Simulation summary

At the r²SCAN on a learned potential's geometries level, an added fluorine atom in amorphous Al₆₀Ti₄₀ (averaged over structural models) (remark: a learned potential made the glass; too high, as those sites weren't relaxed in DFT) shows a median energy of its other sites above the most stable of 1.32 eV.